compound & system & theory & remark & result \\
\hline
(101) face of alpha-cristobalite SiO₂ carrying 4.9 hydroxyls per square nanometre as single silanols & surface O atom (bonded to Si, and to Hf of the adsorbate; 0.4 Å below the adsorbate-free surface's top heavy atom) beside the adsorbed product of the step Hf-O-H* + TiCl4 → Hf-O-TiCl3* + HCl (earlier: HfCl4 binds at O-H and loses Cl as HCl, then H2O replaces the grafted group's Cl with OH, releasing HCl (three times)), coverage 0.61 per nm² & PBEsol ΔSCF on r²SCAN+rVV10 geometries & its lab check passed, but had no case like this; the product may have lower forms & O 1s XPS peak position on a binding-energy scale zeroed at the adsorbate-free surface's vacuum level and calibrated with one measured line 537.43 eV; O 1s binding energy shift relative to the substrate peak -0.51 eV \\
gas-phase dissociative ionization e⁻ + TiCl3(SMe) → TiCl2(SMe) + Cl⁺ + 2 e⁻ & - & r²SCAN-D4//ωB97X-D3(BJ) & not checked against measurements & 0 K thermochemical threshold energy 17.35 eV \\